Simulation summary

## ZrO₂ (polar orthorhombic, No. 29) doped with Mg and Ta on 6.25% and 12.5% of the cation sites respectively, stress-free, one quasi-random Zr26Ta4Mg2O64 cell, single domain, axis 1 the long one and 3 along the polarization as counted from fluorite
HSE results
remark: not checked against measurements
second-order elastic constant C44: 84 GPa
second-order elastic constant C55: 70 GPa
second-order elastic constant C66: 112 GPa

## titanium-doped Hf₀.₇₅Zr₀.₂₅O₂ in the polar Pca2_1 phase, Ti on 3.12% of cation sites, stress-free, one quasi-random Hf23Zr8TiO64 cell, single domain, axis 1 the long one and 3 along the polarization as counted from fluorite
r²SCAN results
remark: not checked against measurements
second-order elastic constant C44: 92 GPa
second-order elastic constant C55: 85 GPa
second-order elastic constant C66: 130 GPa